DFT results

RbK2BiCl6 (space group #146) / r2SCAN+rVV10 / Bi 6p orbital occupancy per atom: 1.8 / Cl 3p orbital occupancy per atom: 5.6 / chlorine 3p band centre (filled states only, valence band top at zero): -1.26 eV
C28H22Cl4O4 (space group #2) / r2SCAN+rVV10 / shortest H–O bond length: 1.00 Å / shortest C–H bond length: 1.08 Å / shortest C–O bond length: 1.25 Å / distance between nearest carbon atoms: 1.36 Å / shortest C–Cl bond length: 1.73 Å
Cu14AlSi (space group #38) / r2SCAN / ⟨V_Bader⟩(Cu): 11.8 Å^3 / ⟨V_Bader⟩(Al): 6.2 Å^3 / ⟨V_Bader⟩(Si): 14.8 Å^3
In3Ga2Sn3 (space group #2) / r2SCAN / density of states at the Fermi energy including spin-orbit interaction: 0.42 per eV per atom
Sc2PtAl (space group #123) / r2SCAN / imaginary part of the interband dielectric function at 0.5 eV: 41 / imaginary part of the interband dielectric function at 0.75 eV: 29 / imaginary part of the interband dielectric function at 1 eV: 29 / imaginary part of the interband dielectric function at 1.25 eV: 31 / imaginary part of the interband dielectric function at 1.5 eV: 25 / imaginary part of the interband dielectric function at 2 eV: 18
RbSCN (space group #62) / r2SCAN+rVV10 / volume: 27.9 Å^3/atom
TaCoNi2 (space group P4/mmm) / r2SCAN / elastic shear modulus: 125 GPa / E-modulus: 322 GPa / negative ratio of transverse to axial strain: 0.29 / density: 12.5 g/cm3 / bulk modulus under hydrostatic loading: 252 GPa / universal elastic anisotropy (AU): 0.35
Sc6TiIn5 (space group #65) / r2SCAN / ⟨V_Bader⟩(Sc): 13.5 Å^3 / ⟨V_Bader⟩(Ti): 21.6 Å^3 / ⟨V_Bader⟩(In): 32.6 Å^3
Hf2Au6Zn (space group #12) / r2SCAN / formation energy: -0.46 eV/atom
RbSmS2 (space group #166) / r2SCAN+rVV10 / Rb 4p orbital occupancy per atom: 6.0 / rubidium 4p band centre (filled states only, valence band top at zero): -10.00 eV / Sm 5d orbital occupancy per atom: 1.8 / S 3p orbital occupancy per atom: 4.9 / sulfur 3p band centre (filled states only, valence band top at zero): -1.29 eV
YWO4 (space group Cmmm) / r2SCAN+U / ⟨V_Bader⟩(Y): 12.2 Å^3 / ⟨V_Bader⟩(W): 10.5 Å^3 / ⟨V_Bader⟩(O): 13.9 Å^3
NdPmBr3 (space group #12) / HSE06 (remark: 4f levels left out) / theoretical minimum direct band gap: 1.11 eV
Sc5CoZn4 (space group #123) / r2SCAN / total magnetic moment per atom: 0.05 μ_B/atom
ZrReSi2 (space group Pbam) / r2SCAN / density of states at the Fermi energy including spin-orbit interaction: 0.50 per eV per atom
C3H16Cd2N2O14S3 (space group #2) / r2SCAN+rVV10 / ⟨V_Bader⟩(N): 12.0 Å^3 / ⟨V_Bader⟩(H): 3.5 Å^3 / ⟨V_Bader⟩(Cd): 14.2 Å^3 / ⟨V_Bader⟩(C): 7.9 Å^3 / ⟨V_Bader⟩(S): 3.5 Å^3 / ⟨V_Bader⟩(O): 15.6 Å^3
ZnBe2Te3 (space group #9) / r2SCAN / density of states effective mass for electrons: 0.87 m_e / effective density of states in the conduction band at 300 K: 2e+19 per cm³ / energy separation between the two lowest conduction bands: 0.20 eV / mh*: 0.47 m_e / valence-band density-of-states effective mass: 1.1 m_e / 300 K effective density of valence-band states NV: 2.8e+19 per cm³